Computed values

- ScSbSeTe2 in R3m, sheet, 1 layer: LDA (remark: doubtful) conduction band minimum below the vacuum level 3.72 eV
- zinc blende GaBi (110), film 4.5 angstroms in thickness: r2SCAN+rVV10 conduction band minimum below the vacuum level 3.77 eV
- YSc₂In₂N₅ (010) in Imm2, #44, film 9.2 angstroms in thickness: PW91 conduction band minimum below the vacuum level 2.94 eV
- SnS₂, neutral Sn-on-S antisite (Sn_S) in a sheet, 36-site supercell: AM05 (remark: doubtful) conduction band minimum below the vacuum level 5.32 eV